According to r2SCAN+rVV10//rev-vdW-DF2, CH₂ adsorbed on Ru(0001) precovered with 1.3 hfac per nm² (1.59 nm² cell, hfac: hexafluoroacetylacetonate) (remark: the same calculation in rev-vdW-DF2 missed its lab check on clean surfaces; the clean surface's cell may differ in width) has a change in adsorption energy from the clean surface (positive if weaker) of -0.03 eV.

According to optB86b-vdW on r2SCAN geometries, Ir migration by the interstitial mechanism in ZrC [Fm-3m] (remark: not checked against measurements) has a migration barrier (in all three dimensions) of 1.63 eV, a solution energy at the highest saddle (against bulk Ir) of 8.68 eV, an energy of the true interstitial above the lowest form, where it takes a host atom's site of 0.88 eV and a migration barrier as a true interstitial, never resting on a host atom's site of 0.76 eV.

At the r2SCAN ΔSCF on r2SCAN+rVV10 geometries level, a C atom (bonded to H, O and 2 C) of intact adsorbed iPrOH on amorphous HfO2 with 6.7 F per nm² (coverage 0.84 per nm²) (remark: not checked against measurements; one small patch, and a learned potential made the glass; the surface is metastable, as it has a lower form; a bond of the surface opens) shows a core-level C 1s binding-energy shift (relative to C bonded to H, O and 2 C in gaseous iPrOH) of 0.30 eV, an initial-state part of the C 1s shift (relative to C bonded to H, O and 2 C in gaseous iPrOH) of 1.34 eV and a final-state (screening) part of the C 1s shift (relative to C bonded to H, O and 2 C in gaseous iPrOH) of -1.04 eV.

At the PW6B95-D3(BJ)//ωB97X-D3(BJ) level, an intermediate of the gas-phase ligand exchange Sc(acac)3 + BH3 → ScH(acac)2 + BH2OC(CH3)(CHC(CH3)(O)) (singlet, with both the old and the new bonds; acac: acetylacetonate) (remark: not checked against measurements) shows an enthalpy at 298 K relative to the separated reactants of -97.3 kJ/mol.

According to r2SCAN, an O atom (bonded to 1 In, 1 Ga and 1 Zn at 1.80 to 2.06 Å) in amorphous InGaZnO_x (In/Ga/Zn molar ratio 1/2/1) (non-defective cell, melt-quench realization 5) (remark: such values missed their lab check; a learned potential made the glass) has a quadrupole coupling C_Q of ¹⁷O of 4.83 MHz and a field-gradient asymmetry η of 0.39.

At the LDA level, yttrium and molybdenum co-doped Hf₀.₅Zr₀.₅O₂, antipolar orthorhombic phase (Pbca), at 12.5% and 6.25% of cation sites, respectively (zero stress, one Hf₁₃Zr₁₃Y₄Mo₂O₆₄ special quasirandom structure (SQS)) (remark: not checked against measurements) shows an energy relative to the polar Pca21 phase of -6.5 meV per formula unit.

At the r2SCAN level, Si on Ga's site next to a vacancy of Ga in wurtzite GaN [P63mc] (net spin 1 μB at charge +1 and 2 μB at charge 0) (remark: the spin is unsure; may be a broken-symmetry spin state; such values missed their lab check) shows an emission width at 0 K (electron capture at charge +1) of 0.32 eV.

According to rev-vdW-DF2, an ordered monolayer of the alkyne C14H26 (R-C≡CH → RCC* + ½ H2, R = dodecyl) on bare Ni(111) (4.81 molecules per nm², 1 per cell) (remark: not checked against measurements; uncertain by about 0.2 μB) has a change in the ferromagnetic slab's spin moment on coating of -1.5 μB per molecule.

At the RPBE level, the Σ3 (112) symmetric tilt grain boundary about the [11̄0] axis in CsCl-type NiAl, with Mo substituting for Ni (1.24 at/nm² of solute) (remark: not checked against measurements) shows a segregation energy from the same sort of site in bulk NiAl (negative if bound) (most stable site) of -0.28 eV.

At the ωB97X-D3(BJ) level, the gas-phase protolysis MoO2(acac)2 + HI → MoO2(acac)I + Hacac (Hacac: acetylacetone (enol), acac: acetylacetonate) shows a reaction entropy at 298 K and 1 bar of 51.9 J/(mol K) and a zero-point contribution to the reaction enthalpy of 13.0 kJ/mol.

At the rev-vdW-DF2 level, the reaction Al(N(CH3)2)3* + Ni(tmeda)Cl2* → Al(N(CH3)2)3Cl* + Ni(tmeda)Cl* on Al-terminated Ni2Al3(10-11) (tmeda: tetramethylethylenediamine) (remark: this method missed its lab check; only an estimate, as no saddle converged) shows an activation barrier from the separately adsorbed reactants of 4.39 eV.

At the LC-ωPBE-D3(BJ)/SMD//B3LYP-D4 level, the aqueous cleavage of the Zn-O bond of Zn(OH)(H2O)2-OSn(OH)3 (a cluster model of an oxide of In, Ga, Zn or Sn, such as IGZO or ITO) by HF with H3O⁺ (with 3 extra waters treated explicitly, 1 mol L⁻¹ preassembled etchant, metal first coordinates the incoming group) (remark: this method missed its lab check; the metal has fewer neighbors than in many solids, so may react far more easily than its film; the metal may hold too few waters; ωB97M-V's barriers on metals are below measured ones; forms with a further bridge, which can be much lower, were left out) shows a Gibbs energy barrier at 25 °C (largest rise from the reactants or any minimum reached first) of 38.2 kJ/mol and a log10 of the Eyring rate per bond in s⁻¹ (25 °C, 1 mol/L of preassociated etchant) of 6.1.

According to r2SCAN-D4//ωB97X-D3(BJ), the gas-phase dissociative ionization e⁻ + MgCl(NMe2) → MgCl + NMe2⁺ (rearranged) + 2 e⁻ (remark: not checked against measurements) has a thermochemical threshold energy at 0 K of 8.53 eV.

At the r2SCAN level, the Cl-decorated V_O near the interface of HfO₂/SiO₂/Si(001) (0.1 Å into amorphous SiO₂ from interface 1, the upper Si(001) face against SiO₂) (remark: one site in one model; one charge is only metastable; the passivant doesn't stay bonded at the defect; its rebonding leaves an atom further out short of a bond; the same calculation in HSE06 missed its lab check) shows a transition level above valence band of Si (+1/0) of -0.01 eV.

At the r2SCAN+rVV10 level, the reaction Si-O + H2S → Si-SH + H-O of one molecule with one Si-O bond in phosphosilicate glass (P/Si molar ratio 0.125, simulated as Si₃₂P₄O₇₄) (for one 1.63 Å Si–O bond selected for low product energy, attacked Si coordinated by 4 O, leaving O by 2 Si, Si–O–Si angle 137°) (remark: the glass is a bond-switching model) shows a zero-point correction to the energy of the molecule beside the bond before it reacts (relative to the free gas and the empty glass) of 0.03 eV, a zero-point correction to the transition-state energy (relative to the free gas and the empty glass) of 0.03 eV and a zero-point correction to the reaction energy (from the free gas and the empty glass) of 0.13 eV.

According to ωB97X-D3(BJ), gaseous Cr(CO)5(SMe2)⁺ (doublet, cation of: pentacarbonyl(dimethyl sulfide)chromium) has a zero-point energy of 3.274 eV.

According to LAK on r2SCAN geometries, a Ga atom (bonded to 4 O; 3.17 Å from the defect) at an O vacancy (charge +2; the missing O was bonded to 1 In and 2 Ga; nearest metals Ga at 2.3 Å, Ga at 2.4 Å, In at 2.6 Å, Zn at 2.8 Å and Ga at 3.1 Å) in amorphous InGaZnO_x (In/Ga/Zn molar ratio 2/3/1) (remark: such values missed their lab check; a learned potential made the glass; includes a lasting rearrangement of the glass) has a quadrupole coupling C_Q of ⁷¹Ga of 19.2 MHz.

At the r2SCAN level, monoclinic ZrO₂ (P21/c) with uncompensated O vacancies on 3.12% of O sites (epitaxially constrained to the polar phase's 0% biaxially strained (001) plane, in its own most stable orientation, Zr₃₂O₆₂ cell) (remark: not checked against measurements) shows an energy relative to the polar Pca21 film of -37.0 meV per formula unit.

At the r2SCAN level, an excess Y atom in non-crystalline Zr₂Al₂O₇ (charge +3 e, most stable site in each amorphous cell, cell-averaged) (remark: a learned potential made the glass) shows a Bader charge of Y of 2.27 e and a net spin moment of 0.0 μB.

According to PBE0-D3(BJ)//ωB97X-D3(BJ), the gas-phase ion-pair formation e⁻ + CrCp(CO)2(NO) → CrCp(CO)(NO)⁻ + CO⁺ + e⁻ (remark: not checked against measurements; the double hybrid and the other functionals disagree) has a thermochemical threshold energy at 0 K of 14.34 eV.

At the G0W0@ωB97X-D3(BJ)//ωB97X-D3(BJ) level, gaseous AlMe(NHtBu) (name: (tert-butylamido)(methyl)aluminium) (remark: not checked against measurements) shows a binding energy of occupied level 13 (counted from the highest, with levels of like energy grouped) of 16.0 eV, a binding energy of occupied level 14 (counted from the highest, with levels of like energy grouped) of 18.3 eV, a binding energy of occupied level 15 (counted from the highest, with levels of like energy grouped) of 21.7 eV, a binding energy of occupied level 16 (counted from the highest, with levels of like energy grouped) of 22.3 eV, a binding energy of occupied level 17 (counted from the highest, with levels of like energy grouped) of 23.9 eV and a binding energy of occupied level 18 (counted from the highest, with levels of like energy grouped) of 27.1 eV.

According to HSE06 on r2SCAN geometries, a Zn atom (with a share of the trapped electrons; neighbours O at 1.88, 1.97 and 2.13 Å; nearest metal In at 2.50 Å; 1.91 Å from the defect) at an O vacancy with one H 3.4 Å away (charge -1; as H on metal; the missing O was bonded to 4 Zn; the metals nearest to the vacant site are In at 1.8 Å, Zn at 1.9 Å, Zn at 1.9 Å, Zn at 2.7 Å and Zn at 3.1 Å) in amorphous In-Zn oxide (In:Zn = 1:3) (remark: such values missed their lab check; a learned potential made the glass; it may ionize in a larger cell; metals trap two of the electrons, and in HSE06 such forms are almost never as stable as charge +1) has a quadrupole coupling C_Q of ⁶⁷Zn of 26.2 MHz and a field-gradient asymmetry η of 0.81.

According to RPBE, a Pb adatom on Ir(111) (remark: the same calculation in r2SCAN+rVV10 missed its lab check on barriers) has a hopping diffusion barrier in the easiest direction of 0.072 eV.

According to PBEsol on HSE06 geometries, F on O's site next to a vacancy of O in cubic Y2O3 [Ia-3] (charge 0, spin 1/2, about C1 symmetry, nucleus: Y with 4 O at 2.22 to 2.35 Å and 1 F at 2.58 Å, with the most spin) (remark: hardly checked against measurements for such a metal; the orbital term is left out, and may be large; the isotropic part lacks core polarization) has an isotropic ⁸⁹Y hyperfine coupling a of -25.1 MHz and an axial ⁸⁹Y hyperfine coupling b (A∥ = a + 2b) of -4.25 MHz.